{"compound": "titanium molybdenum nickel silicide TiMo2NiSi4", "space_group": "Pm", "method": "DFT-PBE", "shortest distance from Ni to its first shell of neighbours [Å]": 2.324, "longest distance from Ni to its first shell of neighbours [Å]": 2.549}